{"formula": "BaCaN4", "sg": "C2", "case": "neutral Ca-on-Ba antisite, 24-atom cell, from the pure elements", "xc": "HSE", "remark": "doubtful: it includes the strain energy of another functional's geometry", "formation energy [eV]": 0.3}
{"formula": "BaSrZnAs2", "sg": "Cmc21", "case": "neutral As vacancy (8-fold site), 30-atom cell, from the pure elements", "xc": "PET-OMat-S (machine-learned potential)", "formation energy [eV]": 2.6}
{"formula": "Ta2W3S5Se5", "sg": "Cm", "case": "neutral S vacancy (site 2 of 5), 30-atom cell, from the pure elements", "xc": "HSE06+D3(BJ)", "remark": "doubtful: it includes the strain energy of another functional's geometry", "formation energy [eV]": 4.1}
{"formula": "Au5Ca4Si3", "sg": "Cm, monoclinic", "case": "neutral Au vacancy (site 3 of 5), 36-atom cell, from the pure elements", "xc": "HSE", "remark": "doubtful: it includes the strain energy of another functional's geometry", "formation energy [eV]": 1.4}
{"formula": "Fe6GeSi", "sg": "P4/mmm, tetragonal", "case": "neutral antisite Fe on the Ge sublattice, 32-atom cell, from the pure elements", "xc": "r²SCAN", "remark": "doubtful: it includes the strain energy of another functional's geometry", "formation energy [eV]": 0.7}
{"formula": "Sn5BaTe6", "sg": "C2/m, monoclinic", "case": "neutral Te vacancy (site 1 of 2), 36-atom cell, from the pure elements", "xc": "r²SCAN", "remark": "doubtful", "formation energy [eV]": 1.8}
{"formula": "Al2AgNi", "sg": "P4/mmm, tetragonal", "case": "neutral antisite Ni on the Al sublattice, 32-atom cell, from the pure elements", "xc": "SOGGA", "formation energy [eV]": 0.3}
{"formula": "Sn4BiTe5", "sg": "R-3m", "case": "neutral Bi-on-Te antisite (site 1 of 3), 30-atom cell, from the pure elements", "xc": "MACE-MPA-0 (machine-learned potential)", "formation energy [eV]": 1.0}
{"formula": "In3Y10Te3", "sg": "P-62m, hexagonal", "case": "neutral antisite Te on the Y sublattice (next to 3 In, 2 Te and 10 Y), 32-atom cell, from the pure elements", "xc": "r2SCAN+D3(BJ)-ATM", "formation energy [eV]": 0.9}
{"formula": "Al6P3As2Sb", "sg": "Cm, monoclinic", "case": "neutral As vacancy (site 1 of 2), 36-atom cell, from the pure elements", "xc": "HSE", "remark": "doubtful: it includes the strain energy of another functional's geometry", "formation energy [eV]": 4.2}
{"formula": "dinickel boride", "sg": "Fm-3m, cubic", "case": "neutral B vacancy, 24-atom cell, B-rich", "xc": "MS-PBEl", "formation energy [eV]": 2.5}
{"formula": "GaZn2Y3", "sg": "P4/mmm, tetragonal", "case": "neutral antisite Y on the Zn sublattice, 24-atom cell, from the pure elements", "xc": "DFT-LDA", "remark": "doubtful: it includes the strain energy of another functional's geometry", "formation energy [eV]": 1.5}